Simulation summary

zincblende aluminum monophosphide, substitutional C on the P site (C_P) by r2SCAN => carbon Bader net charge at a total defect charge of -1 -2.92 e
B-ditantalum pentoxide, substitutional C on the O site (C_O), on the 8f site with 2 Ta neighbours at a mean 1.92 Å by r2SCAN (remark: this charge state isn't settled) => carbon Bader net charge at a total defect charge of +6 2.40 e, carbon Bader net charge at a total defect charge of +4 1.26 e, carbon Bader net charge at a total defect charge of +2 0.25 e, carbon Bader net charge at a total defect charge of +1 -0.10 e, carbon Bader net charge at a total defect charge of -2 -1.33 e
YAG (yttrium aluminium garnet) (space group Ia3̄d, No. 230), substitutional C on the Al site (C_Al), on the 24d site with 4 O neighbours at a mean 1.77 Å by r2SCAN => carbon Bader net charge at a total defect charge of +1 2.34 e, carbon Bader net charge at a total defect charge of -1 1.05 e
clean InP(001)-2×4 with mixed dimers, neutral C atom on P's site, 2.77 nm² cell by r2SCAN+rVV10 (remark: a carrier lies partly on the slab's underside) => Bader charge of the C atom (in the third atomic layer) -1.36 e, Bader charge of the C atom (in the fifth atomic layer) -1.38 e, Bader charge of the C atom (in the seventh atomic layer) -1.37 e
zinc-blende CdS (space group F-43m), C on S's site by r2SCAN => carbon Bader net charge at a total defect charge of 0 -0.90 e, carbon Bader net charge at a total defect charge of -1 -1.07 e, carbon Bader net charge at a total defect charge of -2 -1.21 e
zincblende indium monoarsenide (space group F4̄3m, No. 216), substitutional C on the In site (C_In) by r2SCAN+rVV10 (remark: this charge state isn't settled) => carbon Bader net charge at a total defect charge of +1 -0.77 e
beta-moly disilicide (space group P6₂22, No. 180), interstitial C atom (Cᵢ) by r2SCAN (remark: this charge state isn't settled; may be far off, from a poor partition) => carbon Bader net charge at a total defect charge of +2 -2.29 e
C adatom on free-standing monolayer InSe by HSE06 (remark: the same atoms are lower as another defect; such sites, shapes and spins missed their lab check) => atomic charge of C by Bader partitioning, total charge +1 -0.79 e, net spin polarization N_↑ − N_↓ in the 0 charge state 0.0 μB, separation between the C atom and its closest neighbour, Se, for q = 0 1.80 Å, height of carbon above the surface atomic plane of the 2D layer (charge state 0) 0.04 Å, atomic charge of C by Bader partitioning, total charge 0 -0.77 e, net spin polarization N_↑ − N_↓ in the -1 charge state 1 μB
interstitial C in a stack of amorphous Al2O3 between Mo(110) electrodes with 6.2 more O per nm², in the electrode's outer plane at interface 1, 8.9×10¹³ per cm² by PBEsol (remark: one site in one model) => atoms-in-molecules (AIM) net charge on the carbon atom -1.37 e
B3 aluminium antimonide, substitutional C on the Al site (C_Al) by r2SCAN+rVV10 => carbon Bader net charge at a total defect charge of +1 -1.04 e, carbon Bader net charge at a total defect charge of 0 -0.96 e, carbon Bader net charge at a total defect charge of -1 -0.88 e
In₃AlAs₄ (space group P4̄3m, No. 215), interstitial C atom (Cᵢ), an ordered alloy by r2SCAN+rVV10 => carbon Bader net charge at a total defect charge of +2 -1.38 e, carbon Bader net charge at a total defect charge of +1 -1.45 e, carbon Bader net charge at a total defect charge of 0 -1.45 e
ScAl₇N₈ (space group Cm, No. 8), substitutional C on the N site (C_N), an ordered alloy, on the 4b site with 3 Al + 1 Sc neighbours at a mean 1.91 Å by r2SCAN (remark: this charge state isn't settled) => carbon Bader net charge at a total defect charge of +1 -1.88 e
rutile titanium(IV) oxide (space group P4₂/mnm, No. 136), substitutional C on the O site (C_O) by r2SCAN => carbon Bader net charge at a total defect charge of +6 2.34 e, carbon Bader net charge at a total defect charge of -2 -1.33 e
C on O's site in a stack of orthorhombic Hf0.5Zr0.5O2 between W(001) electrodes, in the electrode's outer plane at interface 1, at a site bonded to 2 Hf + 1 W, 7.5×10¹³ per cm² by HSE06 (remark: one site in one model; the defect moves or rebonds away from this site) => atoms-in-molecules (AIM) net charge on the carbon atom -1.80 e
InAl₇N₈ (space group Cm, No. 8), interstitial C atom (Cᵢ), an ordered alloy by r2SCAN => carbon Bader net charge at a total defect charge of +4 1.20 e, carbon Bader net charge at a total defect charge of +2 0.61 e, carbon Bader net charge at a total defect charge of +1 -0.18 e, carbon Bader net charge at a total defect charge of 0 -0.84 e, carbon Bader net charge at a total defect charge of -1 -1.52 e, carbon Bader net charge at a total defect charge of -2 -2.02 e
C interstitial in an amorphous HfO₂ stack sandwiched between TiN(001) electrodes, with 5.2 more O atoms per nm², in the electrode's outer plane at interface 1, 8.6×10¹³ per cm² by LAK (remark: one site in one model; includes another atom's leaving its site) => atoms-in-molecules (AIM) net charge on the carbon atom -0.49 e